## thermal ALD of Mo on Mo(110) from MoI4, then (CH3)2NNH2, doses: 10 Pa for 2 s then 100 Pa for 10 s, with 5 s purges
a mean-field microkinetic model on RPBE//rev-vdW-DF2 (worse than guessing on published processes) results
remark: this model missed its lab check; saturation is unsure, as dense layers rebuild the surface; no growth of Mo; that may be false, as this functional puts deposition too far uphill
net GPC (Mo, 100 °C): 0.0054 atoms/nm²